DFT results

| Compound | System | Functional | Remark | Result |
|---|---|---|---|---|
| Si(100)-(2×1), with one F on each dimer atom | etch step F2(g) → F (on a further Si and a further Si) + F (on a further Si), with the surface's Si-Si parted (the first reaction of F2 near the Si-O back bond of (*O)2(*SiF)SiF; O inserted in two of its back bonds), 1.18 nm² cell | rev-vdW-DF2//r2SCAN+rVV10 | r2SCAN+rVV10 missed its lab check on barriers; another bond may react more easily; the saddle may be that of another motion | Ea (from the adsorbed state) 0.05 eV; ΔE‡ measured from the separated reactants -0.09 eV; reverse barrier height 5.58 eV; Ea,overall (largest value of later-state energy minus earlier-state energy) 0.05 eV |
| α-cristobalite SiO₂(101) slab terminated by 4.9 single Si–OH groups per nm² of surface | etch step (*O)3SiF + COF2(g) → (*O)2SiF2 + *OCOF (COF2 breaking the Si-O back bond), 1.63 nm² surface cell | RPBE//r2SCAN+rVV10 | r2SCAN+rVV10 missed its lab check on barriers | Ea (from the adsorbed state) 2.20 eV; ΔE‡ measured from the separated reactants 2.17 eV; reverse barrier height 1.24 eV |